When an O atom (neighbours Ga at 1.84 Å (which has 4 O), Ga at 1.88 Å (4 O), Ga at 1.92 Å (5 O); 1.85 Å from the defect) at an O vacancy (charge +2; the missing O was bonded to 2 Ga and 1 Zn; nearest metals Ga at 1.9 Å, Ga at 2.2 Å, Zn at 2.5 Å, Ga at 3.4 Å and Ga at 3.5 Å) in amorphous Ga-Zn-O with Ga:Zn = 2:1 is calculated with HSE06 ΔSCF on r2SCAN geometries (remark: not checked against measurements; a learned potential made the glass; without the cell's charged background, about 0.2 eV higher per unit of positive charge), the O 1s core-level shift (CLS) from the mean O binding energy in the pristine film is 1.31 eV.